Simulation summary

Formula, Symmetry, System, Functional, Result
barite-type barium selenate, -, -, r²SCAN+rVV10, highest zone-centre vibrational wavenumber excluding the longitudinal-optical (LO) shift 936 1/cm; Raman scattering efficiency of the strongest peak in the 120–400 cm⁻¹ range 57.9 10⁻⁹ per cm and steradian; fraction of the full spectrum's integrated Raman intensity due to the strongest line from 120 to 400 cm⁻¹ 12 %; total Raman efficiency S_tot in the 120–400 cm⁻¹ window without LO lines 122.9 10⁻⁹ per cm and steradian
CaZn4Te5, I-4m2, (101) surface, r²SCAN+rVV10, γ_surf 0.47 J m-2
CuAu-I-type GaSb0.5As0.5 (1 1 3), -, -, r²SCAN+rVV10, γ_surf 0.78 J m-2
Ca2RuGe2, C2/m, -, DFT (r2SCAN), magnetization M 0.00 μB per atom